First-principles data

compound  system  method  remark  core-level Hf 4f7/2 binding-energy shift (relative to the substrate's own line) [eV]  initial-state part of the Hf 4f7/2 shift (relative to the substrate's own line) [eV]  final-state (screening) part of the Hf 4f7/2 shift (relative to the substrate's own line) [eV]
a-HfO2 (6.7 F/nm²)  surface Hf atom (bonded to 3 O and 3 F, and to N of the adsorbate; 2.7 Å below the adsorbate-free surface's top heavy atom) beside intact adsorbed HNMe2, θ = 0.84 nm⁻²  r2SCAN ΔSCF on r2SCAN+rVV10 geometries  its lab check passed, but had no case like this; one small patch, and a learned potential made the glass; the surface is metastable, as it has a lower form; a bond of the surface opens; less sure for a transition metal in a compound  0.56  0.41  0.15